Simulation summary

[r2SCAN meta-GGA] amorphous InGaO_x (In/Ga = 1/5), 12 In atoms, pristine structure from quench run 8 (remark: not checked against measurements; a learned potential made the glass): initial-state ΔBE(In 1s), avg. of the 5 atoms bonded to 5 O vs. avg. of all In = 0.12 eV, initial-state ΔBE(In 1s), avg. of the 6 atoms bonded to 6 O vs. avg. of all In = -0.16 eV
[r2SCAN meta-GGA] amorphous mixed oxide of indium, gallium and zinc in the atomic proportions 2:3:1, 24 In atoms, pristine structure from quench run 7 (remark: not checked against measurements; a learned potential made the glass): initial-state ΔBE(In 1s), avg. of the 12 atoms bonded to 5 O vs. avg. of all In = 0.01 eV, initial-state ΔBE(In 1s), avg. of the 10 atoms bonded to 6 O vs. avg. of all In = -0.01 eV